Crystal; Space group; System; Theory; Remark; Result
CuNi₄Co₃; #156; -; MACE-MPA-0 (machine-learned potential); -; "polycrystalline shear modulus in the Voigt-Reuss-Hill approximation 84.19 GPa; VRH Young's modulus 220.2 GPa; second-order elastic constant C11 329.5 GPa; second-order elastic constant C12 154.1 GPa; second-order elastic constant C13 101.7 GPa; second-order elastic constant C33 345.5 GPa"
VTiO₄; #7; -3% biaxial strain in the (010) plane; PBEsol; -; net magnetic moment μ 0.17 Bohr magnetons per atom
TiNaKO₃; #15; +1.5% uniaxial strain along [010]; GLLB-SC; -; calculated band-gap energy 6.14 eV
Cr2VAs2I2; C2/m; -; MACE-MPA-0 (machine-learned potential); -; ΔHf -0.06 eV atom⁻¹
HfNbV2O8; P2; -; PBEsol; -; average nearest-neighbor distance at the 6-coordinate Nb site 1.984 angstrom
SnHf₂Ba₃O₉; #65; at 10 GPa; MS2; -; calculated min. direct gap 4.717 eV
Sc3AlN4; Pm; -2% biaxial strain in the (010) plane; PBE; -; "energy relative to the unstrained structure 6.036 meV per atom; average in-plane stress (tensile positive) -3.588 GPa"
Na₃AsS₄; #114; -; PBE+D3(BJ); -; cell volume per atom 20.8 A^3/atom
CrZrN₂; #123; +2.25% biaxial strain in the (001) plane, other dimensions held; PET-OMat-S (machine-learned potential); -; "energy relative to the unstrained structure 15.52 meV per atom; average in-plane stress (tensile positive) 9.362 GPa"
TiHfSi₂; #31; -; r2SCAN; -; electronic density of states near the Fermi level (within about 0.2 eV) 0.248 states/eV per atom
tetragonal TiPbO₃; #99; -; PBE; doubtful; me* 1.06 m0
CoFe3; P4/mmm; -; WC; -; "electronic density of states near the Fermi level (within about 0.2 eV) 0.714 states/eV per atom; mean carrier speed at the Fermi energy 2.836 10⁵ m/s; spin polarisation of the electronic states near the Fermi level 15.11 %; maximum local spin moment 2.532 μB"
AgLiCl₂; #141; -; PET-MAD-S 1.6 (machine-learned potential); without LO-TO splitting; highest-frequency Γ mode without LO–TO splitting 270 cm^-1
BaPtCd; P-6m2; -; TPSS; -; ΔHf -0.49 eV atom⁻¹
AlIn₂P₂Sb; #44; -; AM05; -; cell volume per atom 26.9 A^3/atom
InB₃N₃As; #25; -; MACE-MPA-0+D3(BJ) (machine-learned potential); doubtful: it relaxed to a cell whose proportions differ from the given one's by over 8%; lowest zone-center optical phonon frequency (negative if imaginary) -148.1 cm^-1